DFT results

Compound	Case	Theory	Si-Ge Wiberg bond order (bond to the leaving group)	Intrinsic atomic orbital charge on the central Si [e]	Intrinsic atomic orbital charge on the leaving Ge [e]	Si-O Wiberg bond order (new bond)
reaction intermediate for oxidation of the Si-Ge bond in SiF$_3$-Ge(SiH$_3$)$_3$ (SiGe cluster) by aqueous H$_2$O$_2$	3 further explicit waters, etchant at 1 mol/L, multistep oxidation; at this point: adduct	ωB97M-V/SMD//B3LYP-D4	0.82	1.71	-0.39	0.52